Simulation summary

Crystal	Symmetry	System	Method	Remark	Result
CrO3	Ama2	As replacing Cr	r²SCAN+rVV10 with HSE06 band edges	-	zero phonon line (hole capture at charge -1) 2.04 eV; relaxation energy (hole capture at charge -1) 0.62 eV; mean phonon energy (hole capture at charge -1) 62 meV; classical barrier to nonradiative capture (hole capture at charge -1) 0.81 eV; emission peak if radiative (hole capture at charge -1) 1.42 eV; emission width at 300 K (hole capture at charge -1) 0.51 eV
full-Heusler Fe2SnTi	-	(110) face, Fe2SnTi-terminated, with Fe2SnTi beneath	r2SCAN	-	surface energy 1.62 J/m2
HfO4Sn	Cmmm	Mn replacing Hf	HSE06	-	transition level above valence band (0/-1) 2.01 eV; transition level below conduction band (0/-1) 2.10 eV; transition level above valence band (-1/-2) 2.98 eV; transition level below conduction band (-1/-2) 1.14 eV
B4Cr	Pnnm	isolated Si solute atom	r2SCAN	it replaces B; with a chemical potential of -0.15 eV for the replaced atom	heat of solution from its element 1.59 eV